rhombohedral GeSb2Te4(0001)/tetragonal ZrO2(101) heterointerface by r2SCAN+rVV10 with HSE06 band edges => ΔE_v (GeSb2Te4 relative to ZrO2) 3.54 eV, ΔE_c (GeSb2Te4 relative to ZrO2) -1.92 eV
cubic Gd2Ti2O7(100)/cubic BN(100) heterointerface by r2SCAN+rVV10 with HSE06 band edges (remark: 4f levels left out) => ΔE_v (Gd2Ti2O7 relative to BN) -2.77 eV, ΔE_c (Gd2Ti2O7 relative to BN) -4.07 eV
P-3m1 ZrS2(0001) on R-3 ZnTiO3(0001) by r2SCAN+rVV10 with HSE06 band edges => ΔE_v (ZrS2 relative to ZnTiO3) -0.102 eV, ΔE_c (ZrS2 relative to ZnTiO3) -3.19 eV
R-3m NaScO2(0001) on P3221 SiO2(10-10) by r2SCAN+rVV10 with HSE06 band edges => ΔE_v (NaScO2 relative to SiO2) 2.41 eV, ΔE_c (NaScO2 relative to SiO2) 0.331 eV
tetragonal Rb2HgO2(001)/cubic CsPbBr3(110) heterointerface, coincidence cell 2 by r2SCAN+rVV10 with HSE06 band edges => ΔE_v (Rb2HgO2 relative to CsPbBr3) 1.29 eV, ΔE_c (Rb2HgO2 relative to CsPbBr3) 3.66 eV
tetragonal CuBSe2(110)/cubic RuSe2(100) heterointerface by r2SCAN+rVV10 with HSE06 band edges => ΔE_v (CuBSe2 relative to RuSe2) 0.509 eV, ΔE_c (CuBSe2 relative to RuSe2) 1.63 eV
cubic BaF2(111)/rhombohedral Bi2Te3(0001) heterointerface by r2SCAN+rVV10 with HSE06 band edges => ΔE_v (BaF2 relative to Bi2Te3) -3.64 eV, ΔE_c (BaF2 relative to Bi2Te3) 4.93 eV
tetragonal CuBS2(101)/HfO2(010) [Pbca] heterointerface by r2SCAN+rVV10 with HSE06 band edges => ΔE_v (CuBS2 relative to HfO2) 3.06 eV, ΔE_c (CuBS2 relative to HfO2) -0.213 eV